Simulation summary

L10 NiCu was studied in DFT (r2SCAN), where its largest site-resolved magnetic moment equals 0.37 μB, its μ_0M_s equals 0.19 T, its spin polarization ratio at the Fermi energy (absolute value) equals 57 % and its min(E_non-FM) − E_FM equals 7 meV per magnetic atom. The (101) facet of HoScGa intermetallic in Pnma was studied in DFT (r2SCAN), where its surface formation energy equals 1.3 J/m2.